Simulation summary

| Formula | Case | Functional | Remark | Highest occupied level of the slab's upper half (relative to vacuum) [eV] | Lowest unoccupied level of the slab's upper half (relative to vacuum) [eV] |
|---|---|---|---|---|---|
| Cl-terminated Ge(100)-(2×1), one Cl per dimer atom, after substituting F for 4.7 Cl per nm² | cell area 1.28 nm² | HSE06//r²SCAN+rVV10 | r2SCAN+rVV10 missed its lab check on level shifts | -7.25 | -5.55 |